Calculated properties

LAK on r²SCAN geometries run on reduced-density amorphous InGaZnO4 (ρ = 5.53 g cm⁻³), Ga atom (bonded to 4 O at 1.80 to 1.91 Å) (the higher in coupling of 2 such), pristine, quenched model 5 (remark: such values missed their lab check; a learned potential made the glass) finished: nuclear quadrupole coupling constant C_Q of ⁷¹Ga = 19.7 MHz